Calculated properties

* Ca5Ga6O14 in Cmc21: an optimally tuned hybrid with spin-orbit coupling calculated energy band gap 6.10 eV
* ZrNi5B2 in Immm: DFT (r2SCAN) V/N 10.4 Å3/atom
* monoclinic Ag2CO3, (11-1) surface plane: r2SCAN+rVV10 specific surface energy 0.53 J m⁻²
* B2 BePd, (110) surface plane: DFT (r2SCAN) specific surface energy 1.79 J m⁻²
* LaGa2 in P6/mmm: DFT (PBEsol) magnetization M 0.00 μB/atom
* In4Sb3P in I-42m: hybrid DFT (HSE06) calculated energy band gap 0.45 eV
* Ru2YSi2 in I4/mmm, tetragonal: DFT (r2SCAN) calculated energy band gap 0.00 eV
* U2KP3O14 in Pbcn, orthorhombic, (101) surface plane: DFT (r2SCAN) specific surface energy 0.73 J m⁻²
* HfZr3N4 in Pm-3m: phonons alone in PBEsol, at 300 K electron mean free path at 300 K 6.3 nm
* TlSbF6 in R-3, rhombohedral, (01-12) surface plane: r2SCAN+rVV10 specific surface energy 0.24 J m⁻²
* Y6MnBi2 in P-62m: DFT (r2SCAN) E_f -0.58 eV per atom
* La3ZnO in Pm-3m: r2SCAN+rVV10 magnetization M 0.00 μB/atom
* In4YLi3 in Im-3m, cubic: r2SCAN+rVV10 incompressibility 43 GPa
* Bi2OSe2 in P4/nmm, temperature: 600, carriers: electrons, doping: 19: DFT (r2SCAN) AMSET electron mobility along the second-best axis at 600 K 118 cm² V⁻¹ s⁻¹, fraction of electron scattering due to polar phonons in the pure crystal at 600 K 90 %, electron POP scattering rate at 600 K (undoped crystal) 137.6 per ps, electron mobility at n = 10¹⁹ cm⁻³ and 600 K (AMSET) 74 cm² V⁻¹ s⁻¹, AMSET n-type conductivity at 600 K for n = 10¹⁹ cm⁻³ 130 S/cm, maximum n-type power factor along the best axis at 600 K (AMSET) 24.5 μW/(cm K²)
* SrTiGeO5 in P21/c: AMSET without the carriers' screening of phonons (r2SCAN's bands fitted to HSE06's, with spin-orbit coupling) μp at 900 K from AMSET 0.0 cm² V⁻¹ s⁻¹, AMSET-calculated p-type power factor maximized over carrier concentration at 900 K 1.7 μW/(cm K²), AMSET-predicted Seebeck coefficient α at nh = 10¹⁹ cm⁻³ and T = 900 K 614 uV/K, figure of merit zT at 900 K and optimal hole doping, using an assumed value of κl 0.15, hole mobility μh at 900 K along the second-highest-mobility axis (AMSET) 0.0 cm² V⁻¹ s⁻¹, polar optical phonon scattering rate of holes in the pure crystal at 900 K 1270.5 per ps
* Ta3FeS6 in P6322, hexagonal: DFT (r2SCAN) E_f -1.16 eV per atom